Computed values

Task: estimate the r2SCAN+rVV10 result for Mg2TeSe (I-42d).
Answer: compliances at 0 K (S11 + S12) 24.7 1/TPa, compliances at 0 K (S13) -17.1 1/TPa and compliances at 0 K (S33) 41.8 1/TPa

Task: estimate the r2SCAN result for hexagonal WSi2 (#180).
Answer: compliances at 0 K (S11 + S12) 2.29 1/TPa, compliances at 0 K (S13) -0.77 1/TPa and compliances at 0 K (S33) 2.79 1/TPa

Task: estimate the r2SCAN result for BaLu2O4 (#62).
Answer: compliances at 0 K (S11) 5.77 1/TPa, compliances at 0 K (S22) 4.26 1/TPa, compliances at 0 K (S33) 5.92 1/TPa, compliances at 0 K (S12) -0.84 1/TPa, compliances at 0 K (S13) -2.00 1/TPa and compliances at 0 K (S23) -1.35 1/TPa

Task: estimate the r2SCAN result for K2NiF4-type Sr2TiO4.
Answer: compliances at 0 K (S11 + S12) 3.72 1/TPa, compliances at 0 K (S13) -1.26 1/TPa and compliances at 0 K (S33) 5.02 1/TPa

Task: estimate the r2SCAN result for BaCu2S2 (Pnma).
Answer: compliances at 0 K (S11) 16.2 1/TPa, compliances at 0 K (S22) 10.5 1/TPa, compliances at 0 K (S33) 10.3 1/TPa, compliances at 0 K (S12) -5.13 1/TPa, compliances at 0 K (S13) -5.23 1/TPa and compliances at 0 K (S23) -1.11 1/TPa

Task: estimate the r2SCAN result for rutile GeO2.
Answer: compliances at 0 K (S11 + S12) 2.60 1/TPa, compliances at 0 K (S13) -0.79 1/TPa and compliances at 0 K (S33) 2.23 1/TPa

Q: What does r2SCAN give for Ag3Mg2SbO6 (#151)?
A: The compliances at 0 K (S11 + S12) is 4.38 1/TPa, the compliances at 0 K (S13) is -0.67 1/TPa and the compliances at 0 K (S33) is 2.80 1/TPa.

Task: estimate the r2SCAN result for α-GaN.
Answer: compliances at 0 K (S11 + S12) 2.26 1/TPa, compliances at 0 K (S13) -0.52 1/TPa and compliances at 0 K (S33) 2.79 1/TPa

Task: estimate the r2SCAN result for RuB (P-6m2).
Answer: compliances at 0 K (S11 + S12) 1.52 1/TPa, compliances at 0 K (S13) -0.34 1/TPa and compliances at 0 K (S33) 1.50 1/TPa

Task: estimate the r2SCAN result for weberite-type Y3TaO7 (#20).
Answer: compliances at 0 K (S11) 7.20 1/TPa, compliances at 0 K (S22) 4.09 1/TPa, compliances at 0 K (S33) 4.22 1/TPa, compliances at 0 K (S12) -1.09 1/TPa, compliances at 0 K (S13) -2.06 1/TPa and compliances at 0 K (S23) -1.02 1/TPa

Task: estimate the r2SCAN result for TiNiSi-type MnNiSi.
Answer: compliances at 0 K (S11) 7.17 1/TPa, compliances at 0 K (S22) 7.69 1/TPa, compliances at 0 K (S33) 4.09 1/TPa, compliances at 0 K (S12) -3.62 1/TPa, compliances at 0 K (S13) -0.71 1/TPa and compliances at 0 K (S23) -1.74 1/TPa

Task: estimate the r2SCAN result for Mn2Ge (#194).
Answer: compliances at 0 K (S11 + S12) 4.10 1/TPa, compliances at 0 K (S13) -0.40 1/TPa and compliances at 0 K (S33) 5.61 1/TPa

Q: What does r2SCAN give for Li2CdGeO4 (Pmn21)?
A: The compliances at 0 K (S11) is 8.71 1/TPa, the compliances at 0 K (S22) is 14.1 1/TPa, the compliances at 0 K (S33) is 9.45 1/TPa, the compliances at 0 K (S12) is -4.88 1/TPa, the compliances at 0 K (S13) is -3.05 1/TPa and the compliances at 0 K (S23) is -1.51 1/TPa.

Q: What does r2SCAN give for ScFe6Ga6 (Immm)?
A: The compliances at 0 K (S11) is 4.76 1/TPa, the compliances at 0 K (S22) is 4.03 1/TPa, the compliances at 0 K (S33) is 4.52 1/TPa, the compliances at 0 K (S12) is -0.59 1/TPa, the compliances at 0 K (S13) is -1.37 1/TPa and the compliances at 0 K (S23) is -0.43 1/TPa.

Q: What does r2SCAN give for FeB-type TiSi (Pnma)?
A: The compliances at 0 K (S11) is 5.78 1/TPa, the compliances at 0 K (S22) is 4.55 1/TPa, the compliances at 0 K (S33) is 3.57 1/TPa, the compliances at 0 K (S12) is -2.02 1/TPa, the compliances at 0 K (S13) is -1.00 1/TPa and the compliances at 0 K (S23) is -0.60 1/TPa.

Q: What does r2SCAN give for LaSi3N5 (#19)?
A: The compliances at 0 K (S11) is 3.60 1/TPa, the compliances at 0 K (S22) is 3.68 1/TPa, the compliances at 0 K (S33) is 5.90 1/TPa, the compliances at 0 K (S12) is -0.70 1/TPa, the compliances at 0 K (S13) is -1.44 1/TPa and the compliances at 0 K (S23) is -1.54 1/TPa.

Task: estimate the r2SCAN result for Cr3AlB4 (#47).
Answer: compliances at 0 K (S11) 2.57 1/TPa, compliances at 0 K (S22) 1.99 1/TPa, compliances at 0 K (S33) 2.32 1/TPa, compliances at 0 K (S12) -0.32 1/TPa, compliances at 0 K (S13) -0.42 1/TPa and compliances at 0 K (S23) -0.33 1/TPa

Task: estimate the r2SCAN result for WRu3 (#187).
Answer: compliances at 0 K (S11 + S12) 1.57 1/TPa, compliances at 0 K (S13) -0.50 1/TPa and compliances at 0 K (S33) 1.96 1/TPa

Q: What does r2SCAN give for Mo2Ga2C (#194)?
A: The compliances at 0 K (S11 + S12) is 4.00 1/TPa, the compliances at 0 K (S13) is -1.28 1/TPa and the compliances at 0 K (S33) is 3.53 1/TPa.

Q: What does r2SCAN give for LaRhGe2 (#63)?
A: The compliances at 0 K (S11) is 8.29 1/TPa, the compliances at 0 K (S22) is 8.26 1/TPa, the compliances at 0 K (S33) is 8.93 1/TPa, the compliances at 0 K (S12) is -2.33 1/TPa, the compliances at 0 K (S13) is -1.90 1/TPa and the compliances at 0 K (S23) is -3.72 1/TPa.

Task: estimate the r2SCAN result for D0a MoNi3.
Answer: compliances at 0 K (S11) 2.82 1/TPa, compliances at 0 K (S22) 3.13 1/TPa, compliances at 0 K (S33) 3.24 1/TPa, compliances at 0 K (S12) -0.65 1/TPa, compliances at 0 K (S13) -0.77 1/TPa and compliances at 0 K (S23) -1.17 1/TPa

Task: estimate the r2SCAN result for SnGe3O8 (Immm).
Answer: compliances at 0 K (S11) 2.47 1/TPa, compliances at 0 K (S22) 2.56 1/TPa, compliances at 0 K (S33) 2.45 1/TPa, compliances at 0 K (S12) -1.01 1/TPa, compliances at 0 K (S13) -0.77 1/TPa and compliances at 0 K (S23) 0.32 1/TPa

Q: What does r2SCAN give for Ni2P (#189)?
A: The compliances at 0 K (S11 + S12) is 3.56 1/TPa, the compliances at 0 K (S13) is -2.17 1/TPa and the compliances at 0 K (S33) is 6.54 1/TPa.

Q: What does r2SCAN+rVV10 give for beta-FeSe (P4/nmm)?
A: The compliances at 0 K (S11 + S12) is 11.4 1/TPa, the compliances at 0 K (S13) is -5.65 1/TPa and the compliances at 0 K (S33) is 41.7 1/TPa.